DFT results

formula  case  method  remark  result
W(110) surface covered by half a monolayer of oxygen on triply coordinated sites in a (2×1) pattern  MoCl5 adsorbed on a full inhibitor layer of butanethiol (bound by BuSH → C4H9S* + ½ H2; 5.3 per nm²), less one molecule per cell,, 1.70 nm² supercell  rev-vdW-DF2//r2SCAN+rVV10  not checked against measurements; the adsorbed precursor is ionized, so this holds only at about one per cell; the reference layer relaxed to a lower form  energy of molecular adsorption, with negative values meaning bound -1.40 eV
bare TiN(100) surface  reaction [C6H6N]* + CCTBA → [C6H6N]Co2(CO)5(C6H10)* + CO (CCTBA = dicobalt hexacarbonyl tert-butylacetylene) at a full inhibitor layer of aniline (bound by aniline → C6H6N* + ½ H2; 4.5 per nm²), 1.78 nm² supercell  r2SCAN+rVV10  not checked against measurements; from a constrained structure, not a true saddle  ETS relative to the separated reactants 5.20 eV; activation energy from the adsorbed state 5.82 eV